GaO₅Sr₂V [Ima2] was studied in PBE+U, where its cell volume per atom equals 14.0 A^3/atom.

LaNbO₆Pb₂ [Amm2] ((001) plane strained biaxially by +1.5%) was studied in GGA-PBE, where its cell volume per atom equals 18.8 A^3/atom.

Hf₂O₉Sr₃Zr [P4/mmm] ((001) plane strained biaxially by +3%) was studied in GGA-PBEsol, where its cell volume per atom equals 14.5 A^3/atom.

Within GGA-PBEsol, SnPb3C2Ge2 [Pmm2] is found to have a cell volume per atom of 23.7 A^3/atom.

Mn₂O₇Sn₂Sr [Cmcm] was studied in PBE+U, where its cell volume per atom equals 17.7 A^3/atom.

As₂Se₃Y₄ [P6̄m2] was studied in GGA-PBEsol, where its cell volume per atom equals 26.6 A^3/atom.

Y5Sb3 [P63/mcm] (+2% uniaxial strain along [1-100]) was studied in GGA-PBEsol, where its cell volume per atom equals 26.8 A^3/atom.

Within PET-OMat-S (machine-learned potential), GdScTe₂ [R3̄m] (uniaxially strained by +1.6% along [11̄00]) is found to have a cell volume per atom of 28.1 A^3/atom.